Calculated properties

KMoPO5Cl (P4/nmm), (100) surface, 9.7 Å film | HSE06 | highest spin magnetic moment among all atomic sites: 0.490 μB